tetragonal potassium chlorostannate | DFT (PBE) | ΔE (vs. Fm3̄m phase) -6.52 meV per atom
Nb₂WMoS₈ [Pmm2], +1% [100] uniaxial strain | PBE+D3(BJ) | atomic volume 18.2 Å³ per atom
Pb2HfTiO6 [Pmm2], -0.8% biaxial strain in the (001) plane | PBE+U (remark: doubtful) | direction-averaged hole mass mh (harmonic mean) 0.549 m0
La-123 (LaBCO), -1.5% (001) biaxial strain | DFT (PBE) (remark: doubtful) | D(E) averaged from about 0.4 eV below to about 0.4 eV above EF 0.356 states/eV per atom
gallium mononitride, [0001] axis strained by -1.5%, remaining dimensions unchanged | DFT (PBE) | theoretical energy gap 2.07 eV [expt.: unstrained GaN (wurtzite, P63mc): band gap = 3.5 eV (300 K)]
CuPt-ordered In₀.₅Ga₀.₅As [R3m], at p = 1 GPa | PET-OMat-S (machine-learned potential) | atomic volume 26.3 Å³ per atom
V₂WMoS₈ [P6̄m2] | PBE+D3(BJ) | a-axis lattice constant 3.145 Å | c 23.66 Å | calculated density 5.229 g cm⁻³ | mean nearest-neighbor separation 2.371 Å | minimum distance from W to its nearest neighbors 2.404 Å | maximum first-shell bond length around tungsten 2.404 Å
CoNiGe4 [R-3m], +0.5% uniaxial strain along [0001] | DFT (PBEsol) | D(E) averaged from about 0.2 eV below to about 0.2 eV above EF 0.340 states/eV per atom | strain energy per atom 0.124 meV per atom | uniaxial stress (tension positive) 0.619 GPa